DFT results

Crystal, Symmetry, Theory, Theoretical min. direct gap [eV]
Cd2Hg2ZnSe5, "Cm, No. 8", DFT-r2SCAN, 0.367
LuScGe2O7, "C2, No. 5", r2SCAN50, 9.395